DFT results

We ran DFT-PBE on hcp Cu and found that its mass density is 8.790 g cm⁻³, its mean NN distance is 2.559 Å, its a-axis lattice constant is 2.559 Å, its c is 4.233 Å and its Cu-site bond length averaged over the 12 nearest neighbours is 2.570 Å. In the lab, Cu (fcc, Fm-3m) shows a density of 8.9 g/cm³ (298 K). When AlC2N [P2221] is calculated with DFT-PBEsol, the mass density is 3.347 g cm⁻³, the mean NN distance is 1.673 Å, the a-axis lattice constant is 3.820 Å, the b-axis lattice constant is 4.336 Å, the c is 3.894 Å and the Al-site bond length averaged over the 4 nearest neighbours is 1.892 Å. When Te2PbO6 [P21/c] is calculated with DFT-PBEsol, the mass density is 6.394 g cm⁻³, the a-axis lattice constant is 5.840 Å, the lattice angle β of the conventional cell is 119.1 ° and the Pb-site bond length averaged over the 6 nearest neighbours is 2.189 Å. We ran DFT-PBE on monoclinic Hf2NbNiSi4 [Pm] and found that its mass density is 8.231 g cm⁻³, its mean NN distance is 2.473 Å, its a-axis lattice constant is 5.113 Å, its b-axis lattice constant is 3.754 Å, its c is 6.615 Å and its lattice angle β of the conventional cell is 99.38 °.